Calculated properties

Q: What does r2SCANh give for inverse spinel NiFe2O4 (Imma)?
A: The energy of formation is -1.77 eV/atom.
In experiments on NiFe2O4 (Fd-3m), the formation enthalpy is -1084 kJ/mol, or -1.6057 eV/atom (298 K).

Task: estimate the DFT-r2SCAN result for Ba$_7$Al$_{10}$ (R$\bar{3}$m, no. 166).
Answer: energy of formation -0.30 eV/atom

Task: estimate the DFT-HSE06 result for MgB2C2 (Ibam) (no spin).
Answer: energy of formation -0.04 eV/atom

Task: estimate the DFT-r2SCAN result for TiTaSnC (P6$_3$mc, no. 186).
Answer: energy of formation -0.61 eV/atom